| Crystal | Space group | Method | Modulus of elasticity in shear [GPa] | Young's modulus (Y) [GPa] | Poisson's ratio ν | Density ρ [g/cc] | Bulk modulus (K) [GPa] | Elastic anisotropy (universal index) |
|---|---|---|---|---|---|---|---|---|
| Al7Sc | Fm-3m | r²SCAN | 42.8 | 111 | 0.29 | 2.91 | 89.5 | 0.01 |